Calculated properties

1. ordered In0.4Ga0.2Al0.4Sb [I-4m2, tetragonal]: OFR2 E_f -0.2 eV/atom
2. magnesium hafnium phosphide MgHf3P4 [Pm-3m, cubic]: hybrid DFT (HSE06) lowest q = 0 optical phonon frequency ν_opt (minus sign if imaginary) 75.33 cm⁻¹
3. intermetallic LaGaAl [Amm2, orthorhombic]: DFT-PBEsol E_f -0.6 eV/atom
4. intermetallic NbPd4 [I4/m, tetragonal], (001) in-plane biaxial strain of -1%: DFT-PBEsol cell volume per atom 15 Å^3/atom